| Compound | Symmetry | System | Method | Shear force per unit deformed area at 21% shear strain [GPa] | Shear force per unit deformed area at 24.5% shear strain [GPa] | Shear force per unit deformed area at 28% shear strain [GPa] | Shear force per unit deformed area at 31.5% shear strain [GPa] | Shear force per unit deformed area at 35% shear strain [GPa] | Shear force per unit deformed area at 38.5% shear strain [GPa] |
|---|---|---|---|---|---|---|---|---|---|
| AlAs | F-43m | in shear on (001) along [110], other stresses relaxed | RPBE | 9.16 | 10.1 | 10.7 | 10.9 | 10.7 | 2.98 |